Calculated properties

Q: What does r2SCAN give for MgHf2Pt2 (#71)?
A: The ρ_calc is 13.75 g/cc, the mean NN distance is 2.669 Å, the unit cell dimension a is 4.357 Å, the unit-cell edge length b is 5.546 Å and the average distance from the Hf site to its 11 nearest neighbors is 3.012 Å.

Task: estimate the PET-OMAD-S (machine-learned potential) result for WV2B6 (#191).
Answer: mean atomic volume 8.0 Å3/atom

Task: estimate the r2SCAN result for RbBaHgSb (F-43m).
Answer: ρ_calc 5.982 g/cc, mean NN distance 3.663 Å, unit cell dimension a 8.459 Å and average distance from the Rb site to its 8 nearest neighbors 3.663 Å

Task: estimate the r2SCAN result for InAl6N7 (#160) (ε_[0001] = +0.5%, uniaxial).
Answer: strain energy Es 0.359 meV per atom and tension-positive uniaxial stress 2.075 GPa